First-principles data

At the r2SCAN meta-GGA level, Sn-119 Moessbauer spectrometry of Sr2Ir3InSn4 (space group No. 115) shows an average isomer shift relative to CaSnO3 or SnO2 of 1.67 mm/s.
According to r2SCAN meta-GGA, Sn-119 Moessbauer spectrometry of Ca4Ga2Sn5 (space group No. 10) has an average isomer shift relative to CaSnO3 or SnO2 of 2.26 mm/s.
According to r2SCAN meta-GGA, the 119Sn Mössbauer spectrum of SrAgSn3 (space group Cmcm) has an average isomer shift relative to CaSnO3 or SnO2 of 2.29 mm/s.
At the r2SCAN meta-GGA level, Sn-119 Moessbauer spectrometry of CaCo4Sn6 (space group No. 121) shows an average isomer shift relative to CaSnO3 or SnO2 of 1.91 mm/s.
At the r2SCAN meta-GGA level, Sn-119 Moessbauer spectrometry of CaSn3 (space group No. 99) shows an average isomer shift relative to CaSnO3 or SnO2 of 2.58 mm/s.
According to r2SCAN meta-GGA, Sn-119 Moessbauer spectrometry of MgPd4Sn5 (space group No. 12) has an average isomer shift relative to CaSnO3 or SnO2 of 2.08 mm/s.
At the r2SCAN meta-GGA level, Sn-119 Moessbauer spectrometry of Ti2Sn3O10 (space group No. 35) shows an average isomer shift relative to CaSnO3 or SnO2 of 0.06 mm/s.
According to r2SCAN meta-GGA, Sn-119 Moessbauer spectrometry of MgRu4Sn3 (space group No. 139) has an average isomer shift relative to CaSnO3 or SnO2 of 1.18 mm/s.
At the r2SCAN meta-GGA level, Sn-119 Moessbauer spectrometry of Ca3Zn2Sn3 (space group No. 63) shows an average isomer shift relative to CaSnO3 or SnO2 of 1.89 mm/s.
At the r2SCAN meta-GGA level, Sn-119 Moessbauer spectrometry of La2Rh3Sn5 (space group No. 36) shows an average isomer shift relative to CaSnO3 or SnO2 of 1.92 mm/s.
At the r2SCAN meta-GGA level, Sn-119 Moessbauer spectrometry of LaCoSn3 (space group No. 65) shows an average isomer shift relative to CaSnO3 or SnO2 of 1.92 mm/s.
At the r2SCAN+rVV10 level, Sn-119 Moessbauer spectrometry of Sn4Bi2P (space group No. 166) shows an average isomer shift relative to CaSnO3 or SnO2 of 2.73 mm/s.
At the r2SCAN meta-GGA level, Sn-119 Moessbauer spectrometry of ScRh4Sn3 (space group No. 139) shows an average isomer shift relative to CaSnO3 or SnO2 of 1.42 mm/s.
At the r2SCAN meta-GGA level, Sn-119 Moessbauer spectrometry of LaAu2Sn2 (space group No. 129) shows an average isomer shift relative to CaSnO3 or SnO2 of 1.90 mm/s.
At the r2SCAN+rVV10 level, Sn-119 Moessbauer spectrometry of ordered Sn0.625Ge0.375Br2 (space group No. 8) shows an average isomer shift relative to CaSnO3 or SnO2 of 4.11 mm/s.
According to r2SCAN meta-GGA, Sn-119 Moessbauer spectrometry of Sc3Au4Sn4 (space group No. 71) has an average isomer shift relative to CaSnO3 or SnO2 of 1.65 mm/s.
At the r2SCAN meta-GGA level, Sn-119 Moessbauer spectrometry of La2ScPt3Sn4 (space group No. 115) shows an average isomer shift relative to CaSnO3 or SnO2 of 1.67 mm/s.
At the r2SCAN meta-GGA level, Sn-119 Moessbauer spectrometry of Ce2Sn5 (space group No. 65) shows an average isomer shift relative to CaSnO3 or SnO2 of 2.34 mm/s.
At the r2SCAN+rVV10 level, Sn-119 Moessbauer spectrometry of Sn3SbTe2 (space group No. 107) shows an average isomer shift relative to CaSnO3 or SnO2 of 3.10 mm/s.
At the r2SCAN meta-GGA level, the 119Sn Mössbauer spectrum of MoNi12Sn3 (space group P4/mmm) shows an average isomer shift relative to CaSnO3 or SnO2 of 1.36 mm/s.
According to r2SCAN meta-GGA, the 119Sn Mössbauer spectrum of Co3InSn5 (space group P6/mmm) has an average isomer shift relative to CaSnO3 or SnO2 of 2.14 mm/s.
According to r2SCAN meta-GGA, Sn-119 Moessbauer spectrometry of ordered Ba0.75Sr0.25Sn3 (space group No. 25) has an average isomer shift relative to CaSnO3 or SnO2 of 2.48 mm/s.
At the r2SCAN meta-GGA level, the 119Sn Mössbauer spectrum of V12IrSn3 (space group Pmmm) shows an average isomer shift relative to CaSnO3 or SnO2 of 1.45 mm/s.
According to r2SCAN meta-GGA, Sn-119 Moessbauer spectrometry of Ba3Fe2Sn7 (space group No. 65) has an average isomer shift relative to CaSnO3 or SnO2 of 2.26 mm/s.